First-principles data

According to r2SCAN+rVV10, the band of the rock of CH3 bonded to N (mixed with the symmetric N-C stretch of CH3 bonded to N; the 5th highest in wavenumber of 5 such; one mode per cell) at the reacting site after the step O-H* + SiMe2(NMe2)2 → O-SiMe(NMe2)2* + CH4 on (101) surface of α-cristobalite SiO2 with 4.9 Q³ silanols/nm² (1.6 nm² cell) (remark: the product may have lower forms) has a share of the named motion in the band of 37 %.